DFT results

In7GaSe8 [No. 160], (01-15)-oriented surface
functional: r2SCAN meta-GGA
remark: may be polar
γ_surf: 0.36 J m⁻²